First-principles data

RPBE//rev-vdW-DF2 predicts that the reaction Ru(chd)(CO)3* + O* → Ru(cyclo[CH2CHCHCHCHCH])(CO)3* + OH* on Ru(10-11) (chd: 1,3-cyclohexadiene) (remark: this method puts whole depositions too far uphill) has a reaction energy (each species adsorbed separately) of 0.24 eV.